DFT results

PBEsol run on InGa2P3 [C222] finished: frequency of the lowest Γ-point optical mode (negative values denote imaginary frequencies) = 72.46 cm^-1
PET-OMat-S (machine-learned potential) run on CuTe (copper telluride), 2D sheet, +1.5% biaxial strain in its plane finished: frequency of the lowest Γ-point optical mode (negative values denote imaginary frequencies) = 67.25 cm^-1
LDA run on rhombohedral MgHgS₂ (magnesium mercury sulfide) [R3m] finished: frequency of the lowest Γ-point optical mode (negative values denote imaginary frequencies) = 41.72 cm^-1
MACE-MPA-0 (machine-learned potential) run on orthorhombic EuZnSn intermetallic [Immm] finished: frequency of the lowest Γ-point optical mode (negative values denote imaginary frequencies) = -29.47 cm^-1
PBEsol run on rhombohedral Li₄AuCuSb₂ (lithium gold copper antimonide) [R3m], +2% biaxial strain in the (0001) plane finished: frequency of the lowest Γ-point optical mode (negative values denote imaginary frequencies) = 37.16 cm^-1
optB88-vdW run on 2H-WSe₂ [P6₃/mmc], -3.6% uniaxial strain along [0001] finished: frequency of the lowest Γ-point optical mode (negative values denote imaginary frequencies) = 29.06 cm^-1
SevenNet-0+D3(BJ) (machine-learned potential) run on rhombohedral TiSiO₄ [R3̄m] finished: frequency of the lowest Γ-point optical mode (negative values denote imaginary frequencies) = -180.6 cm^-1
revPBE run on zinc-blende GaAs, -3% biaxial strain in the (001) plane finished: frequency of the lowest Γ-point optical mode (negative values denote imaginary frequencies) = 262.5 cm^-1
MACE-MPA-0 (machine-learned potential) run on monoclinic Sr₂AlTaTe₆ (strontium aluminum tantalum telluride) [C2/m] finished: frequency of the lowest Γ-point optical mode (negative values denote imaginary frequencies) = -43.58 cm^-1
PET-OMAD-S (machine-learned potential) run on rhombohedral GeSi₃ [R3m], at 4 GPa finished: frequency of the lowest Γ-point optical mode (negative values denote imaginary frequencies) = 75.33 cm^-1
LDA run on rhombohedral Al₂PSb [R3m] finished: frequency of the lowest Γ-point optical mode (negative values denote imaginary frequencies) = 71.34 cm^-1
PET-OMAD-S (machine-learned potential) run on ZrTiN2 [P4/mmm], at 1.5 GPa finished: frequency of the lowest Γ-point optical mode (negative values denote imaginary frequencies) = 227.7 cm^-1
PET-MAD-S 1.6 (machine-learned potential) run on trigonal AlGaN₂ (aluminum gallium nitride) [P3m1], -3% biaxial strain in the (11-20) plane finished: frequency of the lowest Γ-point optical mode (negative values denote imaginary frequencies) = 189.2 cm^-1
PET-OMAD-S (machine-learned potential) run on rhombohedral perovskite LaGaO₃, +0.75% biaxial strain in the (0001) plane finished: frequency of the lowest Γ-point optical mode (negative values denote imaginary frequencies) = 26.12 cm^-1
PBEsol run on tetragonal HfMoN₂F₂ [P4̄m2] finished: frequency of the lowest Γ-point optical mode (negative values denote imaginary frequencies) = 115.9 cm^-1
MACE-MPA-0 (machine-learned potential) run on H-LaBO₃ finished: frequency of the lowest Γ-point optical mode (negative values denote imaginary frequencies) = -34.02 cm^-1
MACE-MPA-0+D3(BJ) (machine-learned potential) run on orthorhombic Ga₃As₂Sb [Imm2], -1% biaxial strain in the (100) plane finished: frequency of the lowest Γ-point optical mode (negative values denote imaginary frequencies) = 60.91 cm^-1
PET-MAD-S 1.6 (machine-learned potential) run on rhombohedral Ti₃HfCN₃ [R3m] finished: frequency of the lowest Γ-point optical mode (negative values denote imaginary frequencies) = 114.4 cm^-1
SevenNet-0 (machine-learned potential) run on YSc2In2N5 [Immm] finished: frequency of the lowest Γ-point optical mode (negative values denote imaginary frequencies) = 95.66 cm^-1
PET-OMat-S (machine-learned potential) run on cuprite Cu₂O finished: frequency of the lowest Γ-point optical mode (negative values denote imaginary frequencies) = 42.60 cm^-1
PET-OMat-S (machine-learned potential) run on orthorhombic Fe₃Co₂Mn intermetallic [Cmmm] finished: frequency of the lowest Γ-point optical mode (negative values denote imaginary frequencies) = 135.7 cm^-1
PBEsol run on tetragonal ZrO₂ (zirconium oxide) [P4₂/nmc], +2% biaxial strain in the (110) plane, other dimensions held finished: frequency of the lowest Γ-point optical mode (negative values denote imaginary frequencies) = 62.75 cm^-1, direction-averaged optical dielectric constant = 5.548, long-wavelength index of refraction (isotropic average) = 2.356 [experiment: ZrO2 (tetragonal, P42/nmc): refractive index = 2.05 (film, visible region, approximate); unstrained ZrO2 (tetragonal, P42/nmc): electronic permittivity = 4.9 (orientation average)]
PET-OMat-S (machine-learned potential) run on monoclinic CoPdSi₂ (cobalt palladium silicide) [P2₁] finished: frequency of the lowest Γ-point optical mode (negative values denote imaginary frequencies) = 97.08 cm^-1
PET-OMat-S (machine-learned potential) run on cubic MnCd₃O₄ (manganese cadmium oxide) [Pm3̄m] (remark: not the ground state) finished: frequency of the lowest Γ-point optical mode (negative values denote imaginary frequencies) = 88.34 cm^-1